1. (101)-oriented α-cristobalite SiO2 with a single-silanol surface concentration of 4.9 × 10¹⁴ cm⁻², surface O atom (bonded to H and Si, and to Al of the adsorbate; 0.1 Å below the adsorbate-free surface's top heavy atom) beside reacted AlCl (turned into AlClHO (with OH from the slab, on O and Si)), surface coverage 0.61 nm⁻²: HSE06 ΔSCF on r²SCAN+rVV10 geometries (remark: its lab check passed, but had no case like this; other products may be lower) O 1s core ionization energy (relative to the vacuum level of the surface with no adsorbate, calibrated using one experimental peak) 540.06 eV, O 1s core-level shift with respect to the substrate line 2.11 eV